Computed values

compound & case & method & remark & core-level Cu 2p3/2 binding energy (from the Fermi level, calibrated to one measured line) [eV] & core-level Cu 2p3/2 binding-energy shift (relative to the substrate's own line) [eV] \\
\hline
bare (111)-oriented copper surface & surface Cu atom (bonded to 9 Cu, and to Br of the adsorbate; level with the adsorbate-free surface's top heavy atom; one of 4 alike) beside intact adsorbed TiBr4, at a coverage of 1.14/nm² & RPBE ΔSCF on r2SCAN+rVV10 geometries & its lab check passed, but had no case like this & 932.63 & -0.18 \\